Calculated properties

Within HISS, the oxygen vacancy with an added chlorine atom near the interface of SiO2 deposited on the polar faces of GaN (interface 1, GaN (0001) (Ga face)/amorphous SiO2, d = 0.7 Å into the SiO2) (remark: one site in one model; shallow levels aren't counted; includes a wider rearrangement of the stack) is found to have a stable charge state q at EF = EV (GaN) of 1 e and a stable charge state at the CBM of GaN of -1 e.

a 6-atom Fe cluster on bare MgO(100) (lowest form found, unreacted with the surface) was studied in rev-vdW-DF2 (remark: the same calculation in r2SCAN+rVV10 missed its lab check), where its cluster binding energy per atom vs. separated adatoms on the surface (positive = bound) equals 1.66 eV, its E_detach (one atom to an isolated adatom) equals 2.33 eV, its formation energy per atom relative to the bulk metal equals 1.93 eV, its cluster binding energy per atom with respect to atoms in vacuum (> 0 if bound) equals 3.11 eV and its fragmentation energy into adsorbed clusters of 3 and 3 atoms equals 3.65 eV.